Calculations on the recoil ejection of F from the surface of fluorinated α-Al₂O₃(0001) with 15.3 bridging F per nm² (9.549 eV recoil of the topmost F atom (2 F-Al bonds to the surface) at 25° to the outward normal, random open azimuth, 1.37 nm² supercell, 0 K, one trajectory) with r2SCAN molecular dynamics yield an E_kin,⊥ of the F atom at 6.6 fs of 6.44 eV, an E_kin,⊥ of the F atom at 13.12 fs of 4.69 eV, an E_kin,⊥ of the F atom at 20.9 fs of 3.33 eV, an E_kin,⊥ of the F atom at 30.24 fs of 2.33 eV, an E_kin,⊥ of the F atom at 41.29 fs of 1.71 eV and an E_kin,⊥ of the F atom at 53.9 fs of 1.37 eV.